Computed values

Within PET-OMAD-S (machine-learned potential), NaLiPdH₄ [I4̄m2, No. 119] is found to have a softest optical mode frequency at q = 0 (negative if unstable) of 153.6 1/cm.

Within revPBE, Ag2FBr [P4/nmm] (remark: doubtful: it relaxed to a cell whose proportions differ from the given one's by over 8%) is found to have an E_f of -0.6 eV per atom.

A sheet of Pd2TeSeS2 was studied in DFT (PBE) (remark: doubtful), where its conduction band minimum below the vacuum level equals 4.0 eV.

Within rev-vdW-DF2, WMo [Pmm2, No. 25] (+1.2% [010] uniaxial strain) is found to have an electronic DOS in a window of about ±0.2 eV centered on the Fermi energy of 0.542 states/eV per atom.

Within rev-vdW-DF2, Ag₅Cu₂Al₅ [P3m1, No. 156] is found to have a D_calc of 7.016 g cm⁻³, an average nearest-neighbour interatomic distance of 2.729 Å, a unit cell dimension a of 2.860 Å, a cell length c of 26.77 Å and a d_avg (Al site to first-shell neighbours) of 2.810 Å.

Within r2SCAN meta-GGA, TiSnSe₄ [Cmmm, No. 65] is found to have a calculated bandgap energy of 0.0 eV.

Within DFT (PBE), D1a MoNi₄ (+1% (001) biaxial strain) is found to have an electronic DOS in a window of about ±0.2 eV centered on the Fermi energy of 1.051 states/eV per atom, an energy relative to the unstrained structure of 1.519 meV atom⁻¹ and an average of the two in-plane principal stresses (tension taken as positive) of 2.312 GPa.

rock-salt ScBi [Fm-3m] was studied in revPBE, where its volume equals 28 Å³ per atom.

Within DFT (PBEsol), ZrTiO4 [Pmn21] (remark: doubtful) is found to have a reciprocal of the direction-averaged inverse hole effective mass of 4.482 m_e.

Within r2SCAN+D3(BJ), BeCl₂ (beryllium chloride) [P3̄m1, No. 164] is found to have an E − E(Ibam) of 255.2 meV atom⁻¹.

Within r2SCAN meta-GGA, Mn₃Sn [P6₃/mmc, No. 194] (NSP calculation) is found to have an electronic DOS in a window of about ±0.2 eV centered on the Fermi energy of 2.383 states/eV per atom.

ZrTiPd₂Si₄ [Pm, No. 6] was studied in PET-OMAD-S (machine-learned potential), where its softest optical mode frequency at q = 0 (negative if unstable) equals 77.93 1/cm.

Within PBE+D3(BJ), LiGaBr₄ (lithium tetrabromogallate) [Cmmm, No. 65] (lattice fixed to that of LiAlBr₄) (remark: doubtful) is found to have an average ε∞ of 4.728 and a long-wavelength index of refraction (isotropic average) of 2.175.

YNbCoAu [Amm2, No. 38] (at a pressure of 3 GPa) was studied in LDA (VWN), where its electronic DOS in a window of about ±0.2 eV centered on the Fermi energy equals 0.534 states/eV per atom and its Fermi-surface average of vF equals 3.408 10⁵ m/s.

Within r2SCAN+D3(BJ), ReSSe [R3m, No. 160] (remark: doubtful) is found to have an electronic DOS in a window of about ±0.2 eV centered on the Fermi energy of 0.973 states/eV per atom.

Within DFT (PBEsol), GaCrP [P6̄2m, No. 189] (lattice fixed to that of TiCrP) is found to have a calculated bandgap energy of 0.0 eV.